First-principles data

formula, space group, system, method, remark, result
Ni12P5, P-1, "neutral Ni-on-P antisite (10-fold site), 34-atom cell, P-rich", r²SCAN+rVV10, -, E_form 3.16 eV
Hf6VC7, C2/m, "neutral C vacancy (site 4 of 4), 42-atom cell", HSE06, -, electronic DOS in a window of about ±0.4 eV centered on the Fermi energy 0.160 states/eV per atom
InSnBi, F-43m, -, PET-OMat-S (machine-learned potential), -, lowest q = 0 optical phonon frequency ν_opt (minus sign if imaginary) 63.77 cm^-1
Y4Ru2Ag, R-3m, "(0001) surface, 7.7 Å film", r²SCAN+SOC, doubtful: it includes the strain energy of another functional's geometry, surface energy 1.03 J m⁻²
NaIBr3, P-1, -, r²SCAN, -, directional harmonic mean hole mass ⟨1/m_h*⟩⁻¹ 1.501 m_e
CaMg2La intermetallic, Fm-3m, "neutral magnesium monovacancy, 32-atom host supercell, chemical potentials taken from the elemental phases", HSE06, doubtful: it includes the strain energy of another functional's geometry, E_form 1.13 eV
potassium thallium chloride KTlCl4, I41/a, "(001)-oriented surface, 15.1-Å-thick slab", HSE06, -, electron affinity χ 4.68 eV
palladium platinum germanide Pd3PtGe2, C2/c, "(001)-oriented surface, 3.8-Å-thick slab", GGA-PBEsol, -, surface energy 1.35 J m⁻²
ordered Ta0.125Nb0.875As0.375P0.625, C2, "neutral niobium monovacancy (site 1 of 4), 32-atom host supercell, chemical potentials taken from the elemental phases", r²SCAN-L, doubtful: it includes the strain energy of another functional's geometry, E_form 3.88 eV
Y6MnSn2, -, "(10-10) film, about 14 Å thick (on the ordered crystal's own axes), with Ge for the outermost Sn", HSE12, -, net magnetization 0.02 μB per atom
Zr3ZnIn2 intermetallic, P4/mmm, "(110)-oriented surface, 6.5-Å-thick slab", HISS, doubtful: it includes the strain energy of another functional's geometry, surface energy 1.56 J m⁻²
ordered Si0.5Ge0.375Sn0.125, Cmm2, "neutral germanium monovacancy (next to 1 Ge, 2 Si and 1 Sn), 32-site supercell", rev-vdW-DF2, -, theoretical energy separation between the highest filled and lowest empty states 0.000 eV
Ti3Se4, P63/m, "N substituting for Se (6-fold site), 1 in 16", r²SCAN+D3(BJ)-ATM, -, substitutional energy 0.67 eV
Sc3Ni8In intermetallic, P3m1, -, HSE06, -, electronic DOS in a window of about ±0.4 eV centered on the Fermi energy 0.469 states/eV per atom
lanthanum yttrium iridium oxide La2YIrO7, Ama2, -, SevenNet-0 (machine-learned potential), -, ΔH_f -2.69 eV/atom
Sr4RhAg2, C2/m, "(110) surface, 13.2 Å film", r²SCAN, -, electronic DOS in a window of about ±0.2 eV centered on the Fermi energy 0.639 states/eV per atom